Calculated properties

We ran DFT-r2SCAN on W replacing Zn, plus added H, near the interface of an amorphous Al2O3 layer on amorphous InGaZn4O7 (within non-crystalline InGaZn4O7, 6.9 Å from interface no. 1) (remark: one site in one model; not checked against measurements) and found that its hydrogen binding energy (positive when bound, relative to the free atom) for a charge-conserving reaction at q = +4 is 1.76 eV, its detachment energy of hydrogen as a free atom when the Fermi level lies at the valence band edge of amorphous InGaZn4O7 is 3.50 eV, its energy released on binding a free H atom, with the Fermi level at mid-gap of amorphous InGaZn4O7 is 2.84 eV and its dissociation energy for release of a free H atom, EF = E_CBM of a-InGaZn4O7 is 2.18 eV.
When the gas-phase oxidative addition Mo(EtCp)2 + H2O → MoH(EtCp)2(OH) is calculated with PBE0-D3(BJ)//ωB97X-D3(BJ) (remark: the same calculation in ωB97M-V missed its lab check on activation energies), the enthalpy barrier at 298 K with respect to the free reactants on the singlet potential energy surface is 51.9 kJ mol⁻¹.
When the reaction Hf* + 4 F* + 2 Sn(acac)2(g) → Hf vacancy + HfF2(acac)2(g) + 2 SnF(acac)(g) at a top Hf atom (originally bonded to 6 F) on (-111) facet of HfF4 (1.78 nm² supercell) is calculated with HSE06-D3(BJ)//r²SCAN+rVV10 (remark: r2SCAN+rVV10 missed its lab check on which materials etch), the overall reaction energy, normalised to the number of atoms removed is 1.78 eV.
We ran r²SCAN on r²SCAN+rVV10 geometries on an O atom (in C3H7O; bonded to C, and to Ti of the surface) of the adsorbed product of the step Ti(OiPr)4 → Ti(OiPr)3* + OiPr* on bare anatase TiO2(101) (coverage 0.86 per nm²) (remark: the product may have lower forms) and found that its O Bader charge (ground state) is -1.09 e, its O Bader charge (core-hole state, incl. hole charge) is -0.69 e and its increase in the adsorbate's Bader electron population with the core hole (an overestimate of the charge transfer) is 0.34.
We ran r²SCAN+rVV10//rev-vdW-DF2 on surface-bound CH3NH2 on aluminum-terminated Ni2Al3(10-11) (remark: the same calculation in rev-vdW-DF2 missed its lab check on binding energies) and found that its G_ads (harmonic), 10 Pa, 200 °C is -0.17 eV, its G_ads (harmonic), 10 Pa, 300 °C is 0.08 eV and its G_ads (harmonic), 10 Pa, 400 °C is 0.32 eV.
When the reaction Ru(cymene)(chd)* → Ru(cyclo[CH2CHCHCHCHCH])(cymene)* + H* on Ru(10-15) precovered with 5.9 NH per nm² (1.69 nm² cell, chd: 1,3-cyclohexadiene, cymene: p-cymene) is calculated with rev-vdW-DF2 (remark: the layer rearranges into a higher form than its reference, and a lower one may exist; the search may have missed a lower arrangement of the layer), the carbon-hydrogen distance in the activated complex (bond being broken) is 1.46 angstrom, the ν_imag of the transition state (magnitude, slab frozen) is 771 cm^-1, the q_Bader(ads) at the TS is -0.71 e and the ZPE correction to the forward barrier is -0.10 eV.
When the elementary step Si3H8* → SiH3SiH2* + SiH3* over the Si termination of NiSi2(111) covered by an additional 15.6 Si atoms per nm² (supercell area of 1.15 nm²) is calculated with rev-vdW-DF2 (remark: this method missed its lab check on clean surfaces' barriers), the transition-state energy relative to the adsorbed reactant is 1.05 eV, the apparent activation barrier, referenced to the gas-phase reactant is 0.60 eV and the transition-state destabilisation relative to the clean surface, both energies referenced to the gas (positive = less stable) is 0.30 eV.
We ran RPBE ΔSCF on r²SCAN+rVV10 geometries on a surface Co atom (bonded to 9 Co, and to W of the adsorbate; 0.1 Å below the adsorbate-free surface's top heavy atom) beside the adsorbed product of the step WCl5 → WCl4* + Cl* on clean Co(0001) (surface coverage 1.19 nm⁻²) (remark: its lab check passed, but had no case like this; the program warned about the relaxation's electronic state; its calibration, in a metal, may not carry over; the product may have lower forms; about the mean of a spin-split line) and found that its BE(Co 2p3/2) relative to the Fermi edge with single-line experimental calibration is 778.61 eV.
We ran r²SCAN on HSE06 geometries on the (F(O) + Mg(Al)) complex in theta-Al2O3 (charge -1, spin 1/2, on the O site with 3 Al at a mean 1.83 Å and the Al site with 6 O at a mean 1.93 Å, about C1 symmetry, nucleus: Al with 6 O at 1.78 to 2.04 Å, 3.23 Å from the atom with the most spin) (remark: this charge is never the stable one) and found that its ²⁷Al quadrupolar coupling constant is -8.12 MHz and its ∫(ρ↑ − ρ↓) dV over the atom's Voronoi cell is 0.014 electrons.
We ran transition-state theory on PBE0-D3(BJ) on the gas-phase reaction Pt(Me-amd)2 + H2O → Pt(OH)(Me-amd) + HMe-amd (Me-amd: N,N'-dimethylacetamidinato) (remark: not checked against measurements; the saddle lies below the separated products; the barrier from the reactants' complex may be much higher) and found that its log10 of the reaction frequency per molecule (s⁻¹) in 100 Pa of co-reactant at 300 °C is -4.1 and its log10 of the reaction frequency per molecule (s⁻¹) in 100 Pa of co-reactant at 400 °C is -2.9.
We ran CCSD(T)//ωB97X-D3(BJ) on the gas-phase reaction of WOCl4 with HN(CH3)2 giving WO(N(CH3)2)Cl3 and HCl (remark: the same calculation in ωB97M-V missed its lab check on transition metals' reaction enthalpies) and found that its reaction enthalpy ΔHr (298 K) is -43.9 kJ mol⁻¹.
When SiH3CH3 adsorbed on (100)-oriented CoSi with Co/Si termination after predeposition of 13.7 Si atoms/nm² (supercell area of 1.17 nm²) is calculated with optB88-vdW//rev-vdW-DF2 (remark: the same calculation in rev-vdW-DF2 missed its lab check on clean surfaces), the adsorption energy, with more negative values meaning stronger binding is -0.41 eV.
When the reactant complex of the gas-phase protolysis Ti(CH3O)Br3 + CH3OH → Ti(CH3O)2Br2 + HBr (singlet) is calculated with ωB97M-V//ωB97X-D3(BJ) (remark: not checked against measurements), the enthalpy minus the summed enthalpies of the isolated reactants, all at 298 K is -56.7 kJ mol⁻¹.
When an ordered monolayer of the alkyne C20H38 (R-C≡CH → RCC* + ½ H2, R = octadecyl) on adsorbate-free NiAl(110) is calculated with optB88-vdW on rev-vdW-DF2 geometries (remark: not checked against measurements; a small difference, which magnifies errors), the ΔE_rxn per additional molecule for a coverage change from 3.46 to 4.33 nm⁻² (exothermic if negative) is -3.7 eV.
When the (Ti(Hf) + Y(Hf)) complex in HfZrO4 [Pc, #7] (polar orthorhombic phase, Hf and Zr in alternate (001) planes, charge 0, spin 1/2, about C1 symmetry, nucleus: Zr with 7 O at 2.03 to 2.29 Å, 2.27 Å from the atom with the most spin) is calculated with DFT-HSE06 (remark: hardly checked against measurements for such a metal; a lower, rearranged state exists; the isotropic part is numerically unsure by about 3 MHz; the isotropic part lacks core polarization), the isotropic hyperfine parameter a for zirconium-91 is 5.26 MHz.
We ran LAK on r²SCAN geometries on an O atom (bonded to 2 In, 1 Ga and 1 Zn at 1.94 to 2.18 Å) in amorphous In-Ga-Zn-O (In:Ga:Zn = 2:1:2) (quenched sample no. 6, free of defects) (remark: such values missed their lab check; a learned potential made the glass) and found that its C_Q (e²qQ/h) of ¹⁷O is -1.88 MHz.
When the reaction Ca(Me2amd)* + F* → Ca vacancy + CaF(Me2amd)(g) (Me2amd = N,N'-dimethylacetamidinate) at a top Ca atom (originally bonded to 7 F) on CaF2(111) (1.52 nm² cell) is calculated with ωB97M-V//r²SCAN+rVV10 (remark: not checked against measurements), the E_des of the etch product is 5.55 eV.
When the reaction WO2Cl2(g) + 2/3 NH3(g) → W(s) + 1/3 N2(g) + O2(g) + 2 HCl(g) is calculated with CCSD(T) with measured sublimation enthalpies, the reaction enthalpy at 298 K is 5.79 eV.
We ran DFT-HSE06 on the (Ca(Hf) + Cu(i)) complex in monoclinic HfO2 (most favourable atomic arrangement for each defect charge) (remark: the supercell may bias an open shell's anisotropy; not checked against measurements) and found that its change in defect formation energy at -1.5% volumetric strain under hydrostatic deformation, charge state 0 is 235 meV, its change in defect formation energy at +1.5% volumetric strain under hydrostatic deformation, charge state 0 is -231 meV, its change in defect formation energy at -2% biaxial strain in the (001) plane for charge state 0 is 506 meV, its change in defect formation energy at +2% biaxial strain in the (001) plane for charge state 0 is -465 meV, its ΔE^f (q = 0, σ ∥ [100], ε = -1%) is 127 meV and its ΔE^f (q = 0, σ ∥ [100], ε = +1%) is -130 meV.
We ran LAK on r²SCAN geometries on AlP (F-43m) with Cd on 6.25% of the Al sites (1.5×10²¹ cm⁻³) (periodic array of neutral dopants, at the undoped r2SCAN lattice, no spin-orbit coupling) (remark: not checked against measurements) and found that its free-hole density normalized to the dopant density (p/N_dop) is 1.
When interstitial oxygen near the interface between amorphous HfO2 and the underlying amorphous In2O3 (on the amorphous HfO2 side of interface 2 at 3.0 Å, 3 Hf + 1 O neighbours in the 0 state and 3 Hf in the -2 state, Fermi level at the valence-band maximum of amorphous In2O3, isolated O2 molecules as reservoir) is calculated with DFT-HSE06 (remark: one site in one model; not checked against measurements), the E_form(q = 0) is 0.71 eV, the E_form(q = -1) is 2.92 eV and the E_form(q = -2) is 4.28 eV.
We ran HSE06+D3(BJ)//r²SCAN+rVV10 on In_2/β-Si3N4(10-10), NH2 density 4.5 nm⁻², NH density 4.5 nm⁻² (minimum-energy configuration found, non-reacted with the surface) (remark: the same calculation in r2SCAN+rVV10 missed its lab check) and found that its −E_form per atom of the adsorbed cluster, relative to isolated adatoms (positive = stable) is 0.30 eV, its energy to remove one atom from the cluster as an isolated adatom is 0.60 eV and its E_bind per atom, free-atom reference (positive = stable) is 1.36 eV.
When H adsorbed on free-standing single-layer TiS3 is calculated with rev-vdW-DF2 (remark: depends on the cell's size; a carrier spreads over the cell; the same atoms are lower as another defect; not checked against measurements), the E^f[D^0] with H2(g) as the reservoir is 0.70 eV.
We ran DFT-PBEsol on a single palladium adatom on the silicon (100)-(2×1) surface with one hydrogen atom bonded to every dimer atom (remark: the same calculation in r2SCAN+rVV10 missed its lab check on metal adatoms; the adatom is metastable, as it's lower once it enters or rearranges the surface) and found that its adatom binding energy relative to the free atom (negative = bound) is -3.784 eV.
We ran DFT-r2SCAN on Be impurity at the Σ9 (114)[1-10] symmetric tilt grain boundary in body-centered cubic Mo (solute in its most stable interstitial site, area per solute 0.84 nm²) (remark: this method missed its lab check) and found that its ΔE_seg (bulk Mo substitutional reference, negative = exothermic segregation) is -1.02 eV.
When Ti45Al30O25 with an amorphous structure (melt-and-quench structure, atoms held fixed) is calculated with LDA + Kubo-Greenwood on PBEsol geometries (remark: the same calculation in r2SCAN missed its lab check on glasses; a learned potential made the glass), the ρ0 is 230 micro-ohm cm.
When amorphous TiSi with one added Pt atom (relaxed from the largest voids, site-averaged) is calculated with RPBE on r²SCAN geometries (remark: not checked against measurements; a learned potential made the glass), the insertion energy relative to bulk Pt is -1.22 eV.
When SnCl4 + CH3C(O)OH → Sn(CH3C(O)O)Cl3 + HCl (protonolysis, gas phase) is calculated with ωB97X-D3(BJ), the singlet TS entropy relative to isolated reactants (T = 298 K, p = 1 bar) is -161.0 J/(mol K) and the ΔE_ZPE (singlet TS minus separated reactants) is -7.1 kJ mol⁻¹.
When ZrO2 [Pca21, #29] (polar orthorhombic, axes b < c < a, uniaxial tension along [010], other stresses relaxed) is calculated with DFT-r2SCAN, the true tensile stress at 13.8% strain is 37.4 GPa, the true tensile stress at 15% strain is 37.6 GPa, the true tensile stress at 16.2% strain is 36.2 GPa and the true tensile stress at 17.5% strain is 33.1 GPa.
When an O atom (neighbours Zn at 1.94 Å (which has 3 O), Zn at 1.98 Å (4 O), Zn at 2.05 Å (4 O), Zn at 2.25 Å (3 O); 2.91 Å from the defect) at an O vacancy (charge 0; the missing O was bonded to 1 In and 3 Zn; nearest metals Zn at 1.5 Å, Zn at 2.0 Å, Zn at 2.4 Å, In at 2.5 Å and Zn at 3.1 Å) in indium zinc oxide (amorphous, 1 In per 5 Zn) is calculated with DFT-r2SCAN (remark: such values missed their lab check; a learned potential made the glass), the C_Q (e²qQ/h) of ¹⁷O is -2.62 MHz and the EFG asymmetry parameter η is 0.57.
We ran DFT-r2SCAN on the 14 O atoms (those within 4 Å of the defect) at an O vacancy holding two H (charge 0; as two H on metals; the missing O was bonded to 2 In and 1 Ga; nearest metals Ga at 1.8 Å, In at 2.1 Å, In at 2.5 Å, Ga at 3.0 Å and Zn at 3.0 Å) in amorphous In-Ga-Zn-O (In:Ga:Zn = 2:3:1) (remark: not checked against measurements; a learned potential made the glass) and found that its site-averaged initial-state O 1s CLBE shift relative to the same sites without the defect is 0.15 eV.
When gaseous Sb(CF3)3 (name: tris(trifluoromethyl)antimony) is calculated with G0W0@ωB97X-D3(BJ)//ωB97X-D3(BJ) (remark: not checked against measurements), the electron binding energy of occupied level 8, numbered downward from the highest with degenerate levels taken together is 19.6 eV, the electron binding energy of occupied level 9, numbered downward from the highest with degenerate levels taken together is 20.5 eV, the electron binding energy of occupied level 10, numbered downward from the highest with degenerate levels taken together is 21.6 eV, the electron binding energy of occupied level 11, numbered downward from the highest with degenerate levels taken together is 23.7 eV, the electron binding energy of occupied level 12, numbered downward from the highest with degenerate levels taken together is 23.8 eV and the electron binding energy of occupied level 13, numbered downward from the highest with degenerate levels taken together is 38.5 eV.